Calculated properties

Calculations on V on Si's site at the Si core of the 30° Shockley partial in SiC (F-43m) (Burgers vector 1/6⟨112⟩, line along ⟨110⟩, glide plane (111), core structure: glide set, with its core atoms paired along the line, one defect per 12.3 Å of line) with HSE06 on r²SCAN geometries (remark: the same calculation in r2SCAN missed its lab check in Si) yield a binding energy to the dislocation (positive = attractive) at a Fermi level 0.77 eV above the VBM of 0.40 eV and a binding energy to the dislocation (positive = attractive) at a Fermi level 2.23 eV above the VBM of 0.79 eV. With r2SCAN, we obtain for Se dopant on the Si lattice site at the positive (interstitial) Frank partial in Si (Fd3̄m) (Burgers vector 1/3⟨111⟩, line along ⟨110⟩, fault plane (111), core structure: 5/7 ring, with every atom fourfold, one defect per 15.4 Å of line) (remark: this method missed its lab check) a binding energy to the dislocation (positive = attractive) at a Fermi level 0.16 eV above the VBM of 1.03 eV and a binding energy to the dislocation (positive = attractive) at a Fermi level 0.42 eV above the VBM of 1.36 eV.